{"formula": "rhombohedral BaTiO3", "sg": "R3m", "case": "Ce on Ti's site", "xc": "DD-RSH-CAM", "remark": "this charge state isn't settled", "dNN(Ce–O) at q = +1 [Å]": 2.15, "displacement of Ce from the lattice site in charge state +1 [Å]": 0.19, "dNN(Ce–O) at q = 0 [Å]": 2.15, "displacement of Ce from the lattice site in charge state 0 [Å]": 0.19}